Computed values

- one nitrogen atom introduced into the amorphous TiSi structure, mean over cells, at the highest saddle of the easiest endless path: r²SCAN (remark: a learned potential made the glass) distance from N to the nearest host atom 1.84 Å, coordination number of N 5